1. bare Si(100), with buckled dimers (p(2×2)), reaction Si2H6 → SiH3* + SiH3*, 1.18 nm² cell: r2SCAN+rVV10 (remark: this method missed its lab check on barriers; a lower path may exist; an approximate top, which may be no true saddle) E$_{TS}$ − E$_{IS}$, with the adsorbed state as initial state (IS) 0.69 eV, TS energy relative to separated reactants 0.05 eV
2. hydroxylated bixbyite In$_2$O$_3$(111) with 3.4×10¹⁴ cm⁻² bridging OH groups, reaction O-H* + Si2Cl6 → O-Si(SiCl3)Cl2* + HCl (first ligand exchange; SiCl3 = trichlorosilyl), A = 1.78 nm² per surface cell: ωB97M-V//r2SCAN+rVV10 (remark: r2SCAN+rVV10 missed its lab check on barriers; other bonds change too) surface reaction barrier from the adsorbed reactant, E$_{act}$ 0.61 eV, transition state energy with respect to the isolated reactants -1.07 eV, ΔE‡_overall, largest rise from any state to a subsequent one, desorption step included 0.61 eV
3. Ge(111), with one H on each top Ge atom, etch step (*Ge)3GeH + CF2(g) → (*Ge)2GeH-CF2-*Ge (CF2 inserting into the Ge-Ge back bond), 1.25 nm² cell: HSE06-D3(BJ)//r2SCAN+rVV10 (remark: r2SCAN+rVV10 missed its lab check on barriers) E(TS) − E(adsorbed reactants) 0.90 eV, barrier height relative to the separated reactants 0.77 eV, back-reaction barrier 1.63 eV, overall reaction barrier, taken as the greatest climb from any state to one after it 0.90 eV
4. amorphous Si3N4 with 4.3 NH2 and 4.3 NH per nm², reaction Ru(cymene)(chd) → Ru(cymene)* + chd (Ru(cymene)(chd) = (1,3-cyclohexadiene)(p-cymene)ruthenium), 1.16 nm² cell: optB88-vdW//r2SCAN+rVV10 (remark: r2SCAN+rVV10 missed its lab check on barriers; a lower path may exist; its edge-sharing tetrahedra may be unusually reactive; one patch of a glass that a learned potential made; the slab has a lower form) E$_{TS}$ − E$_{IS}$, with the adsorbed state as initial state (IS) 2.79 eV, TS energy relative to separated reactants 1.58 eV
5. Cu(100), with half a layer of Cl in fourfold hollows (c(2×2)), reaction SiMe3(NMe2) → C5H14NSi* + H* (by C-H scission, with the H going to the surface's Cl; SiMe3(NMe2) = (dimethylamino)trimethylsilane), A = 1.01 nm² per cell: r2SCAN+rVV10 (remark: this method missed its lab check on barriers) E$_{TS}$ − E$_{IS}$, with the adsorbed state as initial state (IS) 2.20 eV, TS energy relative to separated reactants 1.62 eV
6. otherwise H-covered Si(110), reaction CH3* + H* → CH4(g) (recombinative desorption) at two top atoms that surface each other across a trough (Si-CH3 and Ge-H), 1.25 nm² cell: RPBE//r2SCAN+rVV10 (remark: r2SCAN+rVV10 missed its lab check on barriers) activation barrier (from the start of the path) 2.49 eV, reverse activation barrier E$_a$,r with respect to the adsorbed products 1.22 eV
7. bare Ru(0001), reaction BuSH → C4H9S* + H* (by C-H scission; BuSH = butanethiol), 1.01 nm² cell: r2SCAN+rVV10 (remark: this method missed its lab check on barriers) E$_{TS}$ − E$_{IS}$, with the adsorbed state as initial state (IS) 0.50 eV, TS energy relative to separated reactants -1.59 eV
8. otherwise H-covered 4H-SiC(0001) with bilayer steps, reaction SiF4(g) → SiF3* + F* (dissociative adsorption) at two neighbouring atoms of a step's edge (bare C and bare C), 2.62 nm² cell: RPBE//r2SCAN+rVV10 (remark: r2SCAN+rVV10 missed its lab check on barriers; a barrierless path may exist; a spin crossing wasn't calculated) surface reaction barrier from the adsorbed reactant, E$_{act}$ 1.66 eV, transition state energy with respect to the isolated reactants 1.79 eV, reverse barrier height E$_b$,rev 1.83 eV, effective energy barrier (largest climb from any state to any later state on the path) 1.79 eV
9. amorphous SiO$_2$ surface bearing 4.1 OH groups per nm², reaction C4H12NSi* + H2O → C4H13NOSi + H* at a full inhibitor layer of bis(dimethylamino)dimethylsilane (bound by SiMe2(NMe2)2 + H* → SiC4H12N* + C2H7N; 2.1 per nm²), A = 1.45 nm² per cell: optB88-vdW//r2SCAN+rVV10 (remark: r2SCAN+rVV10 missed its lab check on layers' densities and losses; one patch of a glass that a learned potential made; the slab has a lower form) E$_{TS}$ − E$_{IS}$, with the adsorbed state as initial state (IS) 1.54 eV, TS energy relative to separated reactants 0.88 eV, reaction energy to the adsorbed products, relative to the separated reactants -0.09 eV, E(separated products) − E(separated reactants) 0.67 eV, product desorption energy 0.76 eV
10. clean GaN(11-20), reaction NH3(g) → NH2* + H* (dissociative adsorption; NH2 goes to the Ga atom and H to the N atom) at two bonded surface atoms (bare Ga and bare N), 1.14 nm² cell: ωB97M-V//r2SCAN+rVV10 (remark: r2SCAN+rVV10 missed its lab check on barriers) surface reaction barrier from the adsorbed reactant, E$_{act}$ 1.47 eV, transition state energy with respect to the isolated reactants -0.26 eV, reverse barrier height E$_b$,rev 1.15 eV
11. bare Rh(111), reaction RuCp2 → Ru(C5H5)* + C5H5* (dissociative adsorption), 0.99 nm² cell: rev-vdW-DF2//r2SCAN+rVV10 (remark: r2SCAN+rVV10 missed its lab check on barriers; a barrierless path may exist; a higher saddle may lie on the way; a lower path may exist; crowded by its periodic images; its electronic state is in doubt; r2SCAN+rVV10's magnetism here may be an artefact; the saddle covers only a later part of the step; the saddle may be that of another motion) E$_a$ from the start of the path 0.10 eV, transition state energy with respect to the isolated reactants -1.52 eV, reverse barrier height E$_b$,rev 0.89 eV, effective energy barrier (largest climb from any state to any later state on the path) 0.10 eV
12. glassy Ta$_2$O$_5$, reaction Ta-O + NH3 → Ta-NH2 + H-O of one molecule with one Ta-O bond, single 2.04 Å bond picked for low TS energy, attacked Ta 6-fold coordinated by O, leaving O 2-fold coordinated by Ta, bond angle at that O 110°: PBE0-D3(BJ) on r2SCAN+rVV10 geometries (remark: barely checked against measurements; a learned potential made the glass; other bonds change too; probably about 0.2 eV too low, to judge by coupled cluster on molecules; the search is unsure in glasses with a metal; includes the molecule's move from another atom, where it may react more easily; the attacked bond doesn't fully break) activation energy E$_a$ from the lowest-energy pre-reaction state at the bond 0.55 eV
13. Cl-terminated Si$_{0.75}$Ge$_{0.25}$(001)-(2×1), pseudomorphically strained to Si (−1.0%), reaction H2(g) + Cl* → H* + HCl(g) (exchange with a surface group; the two bonds swap partners) at a surface Si atom, A = 2.36 nm² per surface cell: ωB97M-V//r2SCAN+rVV10 with a CCSD(T) cluster correction (remark: not checked against measurements; one random arrangement of the alloy) surface reaction barrier from the adsorbed reactant, E$_{act}$ 2.18 eV, transition state energy with respect to the isolated reactants 2.14 eV, E$_b$,rev referenced to the adsorbed products 1.61 eV
14. clean TiN(100) surface, reaction [C2H3O2]* + MoO2Cl2 → Cl* + [C2H3O2]MoO2Cl* at a full inhibitor layer of acetic acid (bound by AcOH → C2H3O2* + ½ H2; 5.6 per nm²), A = 1.78 nm² per cell: r2SCAN+rVV10 (remark: not checked against measurements; from a constrained structure, not a true saddle; the adsorbed precursor is ionized, so this holds only at about one per cell) E$_{TS}$ − E$_{IS}$, with the adsorbed state as initial state (IS) 0.96 eV
15. unmodified (001) face of monoclinic-phase HfO$_2$, etch step *HfF2 + HF(g) → *HfF2-F + H (on 1 O) (HF splitting its H-F bond; once the site has reacted with 2 HF), surface area of 1.06 nm² per cell: rev-vdW-DF2//r2SCAN+rVV10 (remark: not checked against measurements; a barrierless path may exist; a higher saddle may lie on the way; a lower path may exist; the saddle covers only a later part of the step; the saddle may be that of another motion; the surface is metastable, as it has a lower form) forward activation barrier starting from the adsorbed reactant 0.28 eV, TS energy relative to separated reactants -0.19 eV
16. OH-covered Cu$_2$O(100) (5.6 bridging OH per nm²), a model for native Cu oxide, reaction Ta(NMe2)5 → Ta(NMe2)4* + NMe2* (with further changes of bonds; Ta(NMe2)5 = pentakis(dimethylamido)tantalum), A = 1.43 nm² per cell: HSE06-D3(BJ)//r2SCAN+rVV10 (remark: r2SCAN+rVV10 missed its lab check on barriers; the saddle may be that of another motion) E$_{TS}$ − E$_{IS}$, with the adsorbed state as initial state (IS) 0.67 eV, TS energy relative to separated reactants -0.64 eV
17. (111) surface of diamond covered with hydrogen except at the reaction site, reaction C2H4(g) → C2H4* (addition to dangling bonds; one C atom bonds to the bare site) at a bare C atom, with an H-terminated C neighbour, 0.88 nm² supercell: ωB97M-V//r2SCAN+rVV10 (remark: r2SCAN+rVV10 missed its lab check on barriers; a barrierless path may exist) surface reaction barrier from the adsorbed reactant, E$_{act}$ 0.39 eV, transition state energy with respect to the isolated reactants 0.16 eV, reverse barrier height E$_b$,rev 0.84 eV, effective energy barrier (largest climb from any state to any later state on the path) 0.39 eV
18. clean Si(001)-2×1, with one Sn atom in the nearest like top site that isn't bonded to the site, reaction PH3(g) → PH2* + H* (dissociative adsorption) at the two atoms of one dimer (bare Si and bare Si), 2.36 nm² cell: RPBE//r2SCAN+rVV10 (remark: r2SCAN+rVV10 missed its lab check on barriers; the adsorbed state is at another site) surface reaction barrier from the adsorbed reactant, E$_{act}$ 0.83 eV
19. AlN(10$\bar{1}$0) surface passivated with one fluorine atom on every top-layer aluminum and one hydrogen atom on every top-layer nitrogen, etch step *AlF + *NH + HF(g) + HF(g) → *AlF-F + *NH-H + HF(g) (HF splitting its H-F bond over AlF and NH, with a second HF as the proton's relay), simulation cell of 0.93 nm²: rev-vdW-DF2//r2SCAN+rVV10 (remark: not checked against measurements) E(TS) − E(adsorbed reactants) 2.00 eV, barrier height relative to the separated reactants 1.10 eV, reverse activation barrier with respect to the adsorbed final state 0.37 eV